Calculated properties

ZnCd2SnO5 [P3m1] was studied in rev-vdW-DF2 (remark: doubtful), where its density of states within about 0.2 eV of the Fermi level equals 0.211 states/eV per atom.

IrCu [Cmmm] was studied in DFT (PBE), where its density of states within about 0.2 eV of the Fermi level equals 1.005 states/eV per atom and its mean Fermi velocity equals 4.141 10⁵ m/s.

Within DFT (PBE), MoReS3Se [P3m1] is found to have a density of states within about 0.2 eV of the Fermi level of 0.408 states/eV per atom.

SrAg4AsBi [R3m] (at the lattice parameters of SrAg4SbBi) was studied in WC, where its density of states within about 0.2 eV of the Fermi level equals 0.174 states/eV per atom.